rev-vdW-DF2 run on SiH3Cl adsorbed on Ru/Si-terminated CsCl-type RuSi(110) precovered with 7.2 Cl per nm², surface cell area 0.97 nm² (remark: the layer rearranges into a higher form than its reference, and a lower one may exist) finished: shortest interfacial Si–Ru bond, adsorbate Si to surface Ru = 2.46 Å, shortest interfacial H–Ru bond, adsorbate H to surface Ru = 1.67 Å, length of the longest Si-H bond within the adsorbed species = 1.72 Å, r(Si–Cl) within the adsorbate = 2.07 Å